Computed values

* Zr2Hf3S6Se4 (#156), pressurized to 1 GPa: rVV10 lowest ω_opt(Γ) (< 0 if imaginary) 15.23 1/cm
* Bi4ZrHf3Y4 (#12): r²SCAN lowest ω_opt(Γ) (< 0 if imaginary) -30.12 1/cm
* Pb4SnSe2Te3 (R3m), -4.5% biaxial strain in the (0001) plane: r²SCAN lowest ω_opt(Γ) (< 0 if imaginary) -29.49 1/cm
* Ta2Li2SeS3 (#156), +1.5% [1-100] uniaxial strain, lateral dimensions fixed: r²SCAN lowest ω_opt(Γ) (< 0 if imaginary) 42.75 1/cm, average electronic part of the relative permittivity 11.27, mean long-wavelength refractive index 3.357